First-principles data

We ran r2SCAN on Co substituting for Al at the coincidence interface of IrAl(110) with O-terminated α-quartz SiO2(0001) (substituting on the most compressed Al site, one solute atom per 1.27 nm², matched at 10:6 surface cells, rotated by 0°, SiO2 strained by 1.4% and -0.6%) (remark: not checked against measurements; an idealized interface, with no sites tried inside the SiO2; the partner has distorted; the host has moments that may be an artifact) and found that its segregation energy from a substitutional site in bulk IrAl (negative if bound) is 1.71 eV.

We ran LDA on the 8-formula-unit perovskite BaTiO₃ cell containing 2 Gd in place of Ba and 1 vacant Ba site (lowest arrangement found, stress-free, space group P4mm, pseudocubic axes a ≤ b ≤ c, single domain at 0 K and fixed strain) (remark: the same calculation in r2SCAN+rVV10 missed its lab check; functionals give different forms of the perovskite cell; the cell is polar, so this may be a frozen ferroelectric's response) and found that its permittivity between fields of ±1 MV/cm (along b) is 62.9, its polarization induced by 1 MV/cm (along b) is 5.48 μC/cm² and its energy density stored at 1 MV/cm (along b) is 2.72 J/cm³.

When gaseous Si(NEt2) (name: (diethylamido)silicon) is calculated with binary-encounter-Bethe (BEB) theory on Hartree-Fock orbitals with an ωB97M-V threshold (remark: this method missed its lab check), the peak total electron-impact ionization cross section is 16.6 Å².

We ran PBEsol on HSE06 geometries on the vacancy-hydrogen pair (V_Ge–Hᵢ) in germanium (Ge) (at the measured lattice, charge -2, spin 1/2, about Cs symmetry, nucleus: Ge with 4 Ge at 2.46 to 2.54 Å, 2.54 Å from the atom with the most spin, mean of 2 alike) (remark: probably depends on the cell's size; sensitive to the k-mesh; the isotropic part lacks core polarization) and found that its isotropic ⁷³Ge hyperfine coupling a is -19.5 MHz and its axial ⁷³Ge hyperfine coupling b (A∥ = a + 2b) is -2.57 MHz.

When vanadium (V, which isn't a vacancy) on Dy's site in Dy2O3 [Ia-3] (on the 24d site with 6 O neighbours at a mean 2.28 Å) is calculated with r2SCAN with HSE06 band edges (remark: this method missed its lab check on levels), the zero phonon line (hole capture at charge 0) is 2.94 eV, the relaxation energy (hole capture at charge 0) is 1.11 eV, the mean phonon energy (hole capture at charge 0) is 59 meV, the lower bound on the Huang Rhys factor (hole capture at charge 0) is 18.9, the classical barrier to nonradiative capture (hole capture at charge 0) is 0.75 eV and the emission width at 300 K (hole capture at charge 0) is 0.67 eV.

When I-doped wurtzite CdSe (P6₃mc) with 6.25% of the Se sites replaced by I (1.1×10²¹ cm⁻³) (periodic array of neutral dopants, at the undoped r2SCAN+rVV10 lattice, no spin-orbit coupling) is calculated with HSE06 on r2SCAN geometries (remark: this method missed its lab check), the optical effective mass along c (undoped host with as many electrons in rigid bands) is 0.422 m_e and the optical effective mass perpendicular to c (undoped host with as many electrons in rigid bands) is 0.454 m_e.

We ran r2SCAN molecular dynamics on one impact of a neutral 25 eV Ar atom on monoclinic-phase ZrO₂(1̄11) without adsorbates (incident along the normal, on a line that passes 0.79 Å from O 1.2 Å below the top and 1.61 Å from Zr 1.2 Å below the top, slab at 0 K, depths below the host's highest atom, negative above it) (remark: one trajectory, not a mean) and found that its gain in potential energy (at 34.8 fs) is 12.33 eV, its gain in potential energy (at 51.6 fs) is 13.86 eV, its gain in potential energy (at 115.3 fs) is 14.68 eV, its gain in potential energy (at 152.6 fs) is 11.45 eV, its gain in potential energy (at 188.5 fs) is 9.99 eV and its gain in potential energy (at 225.1 fs) is 8.71 eV.

When an O atom (bonded to C) of intact adsorbed CoCp(CO)2 on fluorinated (1̄11) facet of m-HfO₂ (θ_F = 18.3 nm⁻²) (coverage 0.76 per nm²) is calculated with HSE06 ΔSCF on r2SCAN+rVV10 geometries (remark: not checked against measurements; the surface is metastable, as it has a lower form; a bond of the surface opens), the core-level O 1s binding-energy shift (relative to O bonded to C in gaseous CoCp(CO)2) is 0.39 eV.

When a freestanding (001) thin film (t = 0.55 nm) of hafnium disilicide (HfSi₂) [Cmcm, #63] (3 atomic layers) is calculated with r2SCAN (remark: not checked against measurements), the excess energy over the bulk crystal (0 K) is 0.642 eV/atom and the excess energy per nominal surface area (0 K) is 1.74 J/m².

We ran transition-state theory on RPBE with r2SCAN+rVV10's prefactor on Ti/Ag(100), single adatom at a close-packed step (remark: the same calculation in r2SCAN+rVV10 missed its lab check on barriers; the adatom is metastable, as it's lower once it enters or rearranges the surface) and found that its rate per path of hopping on the terrace (25 °C) is 3000 s⁻¹, its rate per path of hopping on the terrace (100 °C) is 210000 s⁻¹, its rate per path of hopping on the terrace (250 °C) is 2.6e+07 s⁻¹ and its rate per path of hopping on the terrace (400 °C) is 3.8e+08 s⁻¹.

When the reaction Si₃H₈* + Cl* → SiH₃SiH₂SiH₂* + HCl* on Co/Si-terminated CoSi(100) precovered with 8.5 Cl per nm² (1.17 nm² cell) is calculated with r2SCAN+rVV10//rev-vdW-DF2 (remark: the same calculation in rev-vdW-DF2 missed its lab check on clean surfaces' barriers; the barrier may be too high, as the path starts above the reactants' lowest state; the surface itself rearranges; the layer rearranges into a higher form than its reference, and a lower one may exist; the slab's lower magnetic state isn't used; it binds differently on the clean surface), the energy of the transition state less that on the clean surface, both relative to the gas is 5.87 eV.

We ran DD-PBE0 on H_i defect in amorphous In-Ga oxide, cation ratio In:Ga = 1:1 (180-atom sample no. 7, Fermi level at the conduction band minimum, against ½H2) (remark: a learned potential made the glass; not checked against measurements) and found that its formation energy at the most stable site (charge -1, counting only the hydride at -1) is 0.41 eV.

We ran r2SCAN+rVV10 on the reaction Cl(g) → Cl(surface) on Cl-covered Si(111) at 11.7 Cl atoms/nm², starting from the clean (2×2) reconstruction with adatoms and rest atoms (1.53 nm² cell) (remark: this method missed its lab check on metals; a rebuilt layer, which a real surface needn't reach) and found that its mean reaction energy (from zero up to this coverage) is -3.69 eV.

When C on Al's site next to Zr on Al's site in α-Al2O3 [R-3c] (charge +1, spin 1/2, about C3 symmetry, nucleus: Zr with 6 O at 2.00 to 2.10 Å, part of the defect, 3.07 Å from the atom with the most spin) is calculated with DD-PBE0 on HSE06 geometries (remark: this charge is never the stable one; the isotropic part lacks core polarization), the axial ⁹¹Zr hyperfine coupling b (A∥ = a + 2b) is -0.39 MHz.

We ran PBE0-D3(BJ)/SMD//B3LYP-D4 on the reaction of H₃PO₄ with SiH(OH)(GeH₃)₂ in aqueous solution to form H₂O and P(O)(OH)₂(OSiH(GeH₃)₂) (undissociated molecules at 1 mol/L in pure water, no explicit solvent) (remark: checked against only a few measurements) and found that its Gibbs energy of reaction at 25 °C is 2.7 kJ/mol.

When the silicon-titanium pair (Si_Ga–Ti_Ga) in beta-gallium oxide [C2/m, #12] (charge +1, spin 1/2, on the Ga site with 4 O at a mean 1.84 Å and the Ga site with 6 O at a mean 2.00 Å, about Cs symmetry, nucleus: O with 2 Ga at 1.82 to 1.93 Å and 1 Ti at 2.00 Å, 2.0 Å from the atom with the most spin, mean of 2 alike) is calculated with HSE06, the principal ¹⁷O hyperfine value (smallest in size) is 0.61 MHz, the principal ¹⁷O hyperfine value (middle in size) is 6.73 MHz, the principal ¹⁷O hyperfine value (largest in size) is 8.23 MHz and the core-polarization part of the isotropic ¹⁷O hyperfine coupling is -0.28 MHz.